{"compound": "Cl-covered Al(110) at a coverage of 6.7 Cl atoms/nm², starting from the clean surface", "system": "reaction HCl(g) → Cl(surface) + 1/2 H2(g), 0.90 nm² surface cell", "method": "r²SCAN+rVV10", "remark": "this method missed its lab check", "mean reaction energy (from zero up to this coverage) [eV]": -1.53}
{"compound": "OH-covered m-HfO2(001) with 7.6 nm⁻² bridge-bonded OH, after one-for-one Cl-for-OH exchange of 7.6 OH nm⁻²", "system": "reaction OH(surface) + 1/2 Cl2(g) → Cl(surface) + 1/2 O2(g) + 1/2 H2(g), 1.05 nm² surface cell", "method": "r²SCAN+rVV10", "remark": "not checked against measurements", "mean reaction energy (from zero up to this coverage) [eV]": 1.66}
{"compound": "Si(111), with one Cl on each top Si atom, after adsorbing 3.5 Cl per nm²", "system": "reaction Cl(g) → Cl(surface), 1.15 nm² cell", "method": "RPBE//r²SCAN+rVV10", "remark": "r2SCAN+rVV10 missed its lab check on metals; a rebuilt layer, which a real surface needn't reach", "mean reaction energy (from zero up to this coverage) [eV]": -1.74}
{"compound": "initially bare Cu(100), after adsorbing 1.0 N per nm²", "system": "reaction N(g) → N(surface), 1.01 nm² cell", "method": "rev-vdW-DF2//r²SCAN+rVV10", "remark": "r2SCAN+rVV10 missed its lab check", "mean reaction energy (from zero up to this coverage) [eV]": -4.67}